{"formula": "m-HfO2", "case": "copper–lutetium defect pair (Cu_i–Lu_Hf), charge +1, spin 1/2, about C1 symmetry, nucleus: Cu with 4 O at 1.90 to 1.92 Å and 2 Hf at 2.55 Å, part of the defect and with the most spin", "xc": "HSE06", "remark": "not checked against measurements", "e²Qq/h for ⁶³Cu [MHz]": 16.3, "EFG asymmetry parameter η": 0.24}